Computed values

the first intermediate in the aqueous cleavage of the Si-Si bond of SiH3-SiH3 (a cluster model of silicon) by water (6 further explicit waters, in pure water, associative path; at this point: adduct) was studied in B3LYP-D4/C-PCM, where its internuclear distance of the scissile Si–Si bond to the leaving group equals 2.352 Å, its Si–O distance to the incoming group equals 1.970 Å and its angle of the new bond relative to the bond to the leaving group equals 93 °.
antipolar orthorhombic Pbca ZrO2 with cation fractions of 6.25% yttrium and 3.12% molybdenum (stress-free, one quasi-random Zr29Y2MoO64 cell) was studied in LDA (remark: not checked against measurements), where its minimum pseudocubic lattice parameter equals 4.998 Å, its median of the three pseudocubic lattice parameters equals 5.041 Å and its max(apc, bpc, cpc) equals 5.216 Å.
Rh(Ga) in GaN (gallium nitride) (charge -1, spin 3/2, about C3v symmetry, nucleus: Ga with 4 N at 1.95 to 1.97 Å, 5.16 Å from the atom with the most spin) was studied in DD-PBE0 on HSE06 geometries, where its ⁶⁹Ga quadrupole coupling constant equals 6.96 MHz and its spin-up minus spin-down electron count in the atom's Voronoi cell equals 0.002 electrons.
Within DD-PBE0 on HSE06 geometries, Al on Si's site next to Mg on Si's site in 4H-SiC (space group P63mc) (4H polytype, charge 0, spin 3/2, on the hexagonal site of Si and the quasi-cubic site of Si, about Cs symmetry, nucleus: Si with 4 C at 1.85 to 1.89 Å, 3.84 Å from the atom with the most spin, mean of 4 alike) (remark: the isotropic part lacks core polarization) is found to have a ²⁹Si isotropic hyperfine coupling constant of 8.51 MHz and a ²⁹Si dipolar hyperfine coupling T (A∥ = a_iso + 2T) of -0.42 MHz.
Within optB86b-vdW on r2SCAN geometries, migration of the iron interstitial in IrO2 (iridium oxide) (space group P42/mnm, tetragonal) (remark: not checked against measurements) is found to have a migration energy along [001] of 0.34 eV, a migration energy for three-dimensional diffusion of 1.92 eV and a formation energy of the highest transition state for Fe migration, referenced to bulk Fe of 2.56 eV.
the dissociation of adsorbed Al(CH3)3 to adsorbed Al(CH3)2 and CH3 on the Mo(110) surface with N(CH3)2 preadsorbed at a coverage of 4.5 nm⁻² (1.12 nm² cell) was studied in harmonic transition-state theory on RPBE//rev-vdW-DF2 (remark: the layer rearranges into a higher form than its reference, and a lower one may exist; the barrier may be far too high, as the top wasn't joined to the reactant; no saddle, as the path falls straight to the products; may be too fast, as any rise to the separated fragments isn't counted), where its log10(reaction probability per collision from the gas) at 300 °C, site blocking by the layer ignored equals -36.6.
Within one-shot HSE06 on r2SCAN+rVV10 orbitals and geometries, a freestanding (101)-oriented tetragonal Hf0.5Zr0.5O2 (P42/nmc) thin film with a thickness of 3 cation layers (indexed on a 3.6 × 3.6 × 5.2 Å cell, Hf and Zr in alternate planes, with 4 × (O replaced by 2 F) on each face per 45 Å² cell) (remark: this method missed its lab check; it may have no barrier to the lower form; only metastable; the k-mesh can miss a band edge) is found to have an ionisation potential from the bulk valence band maximum at the higher-vacuum-level face of 11.17 eV and a bulk-referenced ionization potential on the side with the lower vacuum level of 11.11 eV.
N_i point defect near the interface of a-Al2O3 on a-InGaZn4O7 (1.7 Å into the amorphous InGaZn4O7 from interface 1, bonded to 1 Al + 2 O at charge +3, bonded to 1 O + 3 Zn at charge -1) was studied in HISS (remark: one site in one model; a metastable level in HSE06; the glass itself may hold the carrier; not converged with the cell's size; its depth differs with its charge; the same calculation in HSE06 missed its lab check), where its (+2/+1) charge transition level above the VBM of amorphous InGaZn4O7 equals 3.34 eV.
Within DD-PBE0 on HSE06 geometries, the (O(i)–La(Al)) defect complex in α-aluminum oxide (charge +2, spin 1, about C1 symmetry, nucleus: O with 3 Al at 1.85 to 1.95 Å and 1 La at 2.54 Å, 6.03 Å from the atom with the most spin) is found to have an a_iso(¹⁷O) of -7.54 MHz, an anisotropic ¹⁷O hyperfine coupling constant b (A∥ = a + 2b) of -4.11 MHz, a CQ(¹⁷O) of 2.50 MHz and a spin-up minus spin-down electron count in the atom's Voronoi cell of 0.049 electrons.
Within HISS, an O vacancy near the Al2O3/In-terminated InP(001) interface (0.7 Å into the amorphous Al2O3 from interface 2, the lower cation-terminated (001) face of InP against Al2O3, at a site bonded to 2 Al + 1 In) (remark: one site in one model; a lower structure may be missing; the same calculation in HSE06 missed its lab check) is found to have a +2/0 CTL relative to the InP VBM of 0.45 eV.
Within DD-r2SCAN, the (Sn(Si)–Ge(Si)) defect complex in low quartz (silica) (net spin 1 μB at charge -1 and 0 μB at charge -2) (remark: the same atoms are lower as another defect) is found to have a mass-weighted displacement ΔQ between charge states -1 and -2 of 3.99 amu^½ Å and a max. atomic displacement, -1/-2 of 0.35 Å.
An In atom (bonded to 6 O at 2.05 to 2.28 Å) in amorphous indium-gallium oxide (1:2 In:Ga) (defect-free, quenched sample 7) was studied in LAK on r2SCAN geometries (remark: such values missed their lab check, which had only other elements; a learned potential made the glass), where its ¹¹⁵In C_Q equals -217 MHz.